Simulation summary

Task: estimate the r²SCAN+rVV10 result for TlTmSe2 (space group R-3m).
Answer: average Bader volume of Tl 30.0 Å^3, average Bader volume of Tm 15.2 Å^3 and average Bader volume of Se 32.7 Å^3

Task: estimate the DFT (r2SCAN) result for YCuSnSeS₂ (space group Cmcm, #63).
Answer: average Bader volume of Y 14.5 Å^3, average Bader volume of Cu 13.3 Å^3, average Bader volume of Sn 22.8 Å^3, average Bader volume of Se 28.9 Å^3 and average Bader volume of S 27.6 Å^3

Task: estimate the DFT (r2SCAN) result for Sr₅In₄Sn (space group P4/mmm, #123).
Answer: average Bader volume of Sr 21.8 Å^3, average Bader volume of In 44.5 Å^3 and average Bader volume of Sn 46.8 Å^3

Q: What does DFT (r2SCAN) give for Y₃Mg₃Ag₂Al (space group P6̄2m, #189)?
A: The average Bader volume of Y is 18.8 Å^3, the average Bader volume of Mg is 9.2 Å^3, the average Bader volume of Ag is 40.8 Å^3 and the average Bader volume of Al is 47.4 Å^3.